[r2SCAN meta-GGA] hexagonal Ru (ruthenium) (space group P63/mmc), cleavage fracture on (11-20) planes, cut between atomic planes 1.35 Å apart (remark: not checked against measurements; r2SCAN probably overstates the clean faces' magnetism): relaxed cleavage energy (sum over both faces, 1×1 cell) = 7.13 J/m², unrelaxed cleavage energy (total for both faces) = 7.31 J/m², maximum traction under rigid separation = 45.2 GPa, opening δ at σ_max = 0.6 angstrom, unrelaxed work of separation per bond broken = 0.76 eV